With HSE06 ΔSCF on r²SCAN+rVV10 geometries, we obtain for a C atom (in CH3O3S; bonded to 3 H and S) of the adsorbed product of the step OH* + MeSO3H → O3SMe* + H2O on monoclinic HfO₂(-111) hydroxylated to 2.3 bridged and 2.3 terminal OH groups/nm² (areal coverage of 0.76 per square nanometer) (remark: not checked against measurements; the product may have lower forms) a C 1s core-level shift relative to C bonded to 3 H and S in gas-phase MeSO3H of -0.84 eV. With PBEsol ΔSCF on r²SCAN+rVV10 geometries, we obtain for a C atom (bonded to H, 2 C and N; one of 2 alike) of intact adsorbed SiH3(NiPr2) on pristine (0001) facet of α-phase Al₂O₃ (areal coverage of 0.73 per square nanometer) (remark: not checked against measurements; at best metastable, as a reacted form is lower) a core-level C 1s binding-energy shift (relative to C bonded to H, N and 2 C in gaseous SiH3(NiPr2)) of -0.25 eV. Calculations on a C atom (in a molecule with no bond to the surface; bonded to 2 H and 2 C) of intact adsorbed (3-aminopropyl)triethoxysilane on amorphous SiO₂ with 4.1 Si-CH₃ groups/nm² (areal coverage of 0.69 per square nanometer) with r²SCAN ΔSCF on r²SCAN+rVV10 geometries (remark: not checked against measurements; one small patch, and a learned potential made the glass) yield a core-level C 1s binding-energy shift (relative to C bonded to 2 H and 2 C in gaseous APTES) of -0.95 eV, an initial-state part of the C 1s shift (relative to C bonded to 2 H and 2 C in gaseous APTES) of -0.11 eV and a final-state (screening) part of the C 1s shift (relative to C bonded to 2 H and 2 C in gaseous APTES) of -0.84 eV. With r²SCAN ΔSCF on r²SCAN+rVV10 geometries, we obtain for a C atom (bonded to H, 2 C and Hf; one of 5 alike) of intact adsorbed HfCp2Me2 on bare Ru(0001) (coverage 0.99 per nm²) (remark: not checked against measurements; at best metastable, as a reacted form is lower; a charge-transfer final state, so the main line may lie higher) a core-level C 1s binding-energy shift (relative to C bonded to H, 2 C and Hf in gaseous HfCp2Me2, after adding the adsorbate-free surface's work function) of 0.14 eV and a final-state (screening) part of the C 1s shift (relative to C bonded to H, 2 C and Hf in gaseous HfCp2Me2, after adding the adsorbate-free surface's work function) of -1.40 eV.